PET-OMat-S (machine-learned potential) run on TiSnSe4 (P-42c) finished: cell volume per atom = 31.2 A^3/atom
r2SCAN meta-GGA run on NbGe2O6 (P-31m) finished: cell volume per atom = 10.2 A^3/atom